Simulation summary

formula & system & method & remark & result \\
\hline
a 2-atom Mg cluster on bare β-Si3N4(0001) & lowest flat-lying form & r²SCAN+rVV10 & the surface is metastable, as it has a lower form & minimum intra-cluster Mg-Mg bond length 3.58 Å; shortest adsorbate–N(surface) distance 2.07 Å; cluster charge by Bader (QTAIM) partitioning 3.36 e; Σm_Hirshfeld over the cluster atoms (spin only) 0.1 Bohr magnetons; metal–support adhesion energy of the whole cluster, with the free cluster held in its adsorbed shape (positive if bound) 6.88 eV \\
Mg_n cluster (n = 4) on a 4H-SiC(0001) slab with all top Si atoms singly H-terminated & most stable flat-lying geometry & r²SCAN+rVV10 & the flat form may be barely stable, or a saddle & minimum intra-cluster Mg-Mg bond length 3.03 Å; shortest adsorbate–H(surface) distance 3.09 Å; cluster charge by Bader (QTAIM) partitioning 0.23 e; Σm_Hirshfeld over the cluster atoms (spin only) 0.0 Bohr magnetons; metal–support adhesion energy of the whole cluster, with the free cluster held in its adsorbed shape (positive if bound) 0.62 eV \\
Mg_4 adsorbed on bare NiSi(010) in the Pnma setting with b as the shortest cell edge & most stable flat-lying geometry & r²SCAN+rVV10 & the thin slab distorts; the surface is metastable, as it has a lower form & minimum intra-cluster Mg-Mg bond length 3.22 Å; shortest adsorbate–Ni(surface) distance 2.45 Å; cluster charge by Bader (QTAIM) partitioning 5.57 e; Σm_Hirshfeld over the cluster atoms (spin only) 0.0 Bohr magnetons; metal–support adhesion energy of the whole cluster, with the free cluster held in its adsorbed shape (positive if bound) 9.51 eV \\
2-atom Mg nanocluster on ML h-BN & most stable flat-lying geometry & r²SCAN+rVV10 & - & minimum intra-cluster Mg-Mg bond length 3.48 Å; shortest adsorbate–N(surface) distance 3.74 Å; cluster charge by Bader (QTAIM) partitioning 0.10 e; Σm_Hirshfeld over the cluster atoms (spin only) 0.0 Bohr magnetons; metal–support adhesion energy of the whole cluster, with the free cluster held in its adsorbed shape (positive if bound) 0.29 eV \\
supported Mg_5 cluster on Ru(0001) with a quarter-monolayer (2×2) adlayer of hcp-site O & most stable flat-lying geometry & r²SCAN+rVV10 & the slab's magnetism may be an artefact & minimum intra-cluster Mg-Mg bond length 2.92 Å; shortest adsorbate–O(surface) distance 1.96 Å; cluster charge by Bader (QTAIM) partitioning 6.02 e; Σm_Hirshfeld over the cluster atoms (spin only) 0.0 Bohr magnetons; metal–support adhesion energy of the whole cluster, with the free cluster held in its adsorbed shape (positive if bound) 10.95 eV \\
cluster of 3 Mg atoms on α-cristobalite SiO2(101) terminated by 2.4 OSi(CH3)3 and 2.4 OH groups per square nanometer & most stable flat-lying geometry & r²SCAN+rVV10 & the flat form isn't level & minimum intra-cluster Mg-Mg bond length 3.22 Å; shortest adsorbate–H(surface) distance 3.26 Å; cluster charge by Bader (QTAIM) partitioning 0.13 e; Σm_Hirshfeld over the cluster atoms (spin only) 0.0 Bohr magnetons; metal–support adhesion energy of the whole cluster, with the free cluster held in its adsorbed shape (positive if bound) 0.30 eV \\
a 4-atom Mg cluster on bare CoSi2(111), ending in a Si-Co-Si trilayer & lowest flat-lying form & r²SCAN+rVV10 & - & minimum intra-cluster Mg-Mg bond length 3.79 Å; shortest adsorbate–Si(surface) distance 2.58 Å; cluster charge by Bader (QTAIM) partitioning 5.88 e; Σm_Hirshfeld over the cluster atoms (spin only) 0.0 Bohr magnetons; metal–support adhesion energy of the whole cluster, with the free cluster held in its adsorbed shape (positive if bound) 10.79 eV \\